1. InGaZnO4 [P2/m], O self-interstitial neighboring Hf incorporated on the In sublattice, Ga and Zn ordered in rows, charge +2, spin 1/2, on the In site with 6 O at a mean 2.19 Å, about Cs symmetry, nucleus: In with 6 O at 2.09 to 2.27 Å, 2.98 Å from the atom with the most spin, mean of 2 alike: DD-PBE0 on HSE06 geometries (remark: the isotropic part lacks core polarization) isotropic hyperfine coupling constant a_iso for ¹¹⁵In -41.1 MHz, ¹¹⁵In anisotropic HF coupling A_aniso (A∥ = A_iso + 2A_aniso) 6.92 MHz
2. bixbyite In2O3 [Ia-3], interstitial F next to interstitial F, charge -1, spin 1/2, about C1 symmetry, nucleus: In with 1 F at 2.16 Å and 6 O at 2.16 to 2.26 Å, 2.16 Å from the atom with the most spin: r2SCAN on HSE06 geometries (remark: the isotropic part lacks core polarization) isotropic hyperfine coupling constant a_iso for ¹¹⁵In -70.2 MHz, ¹¹⁵In anisotropic HF coupling A_aniso (A∥ = A_iso + 2A_aniso) -1.61 MHz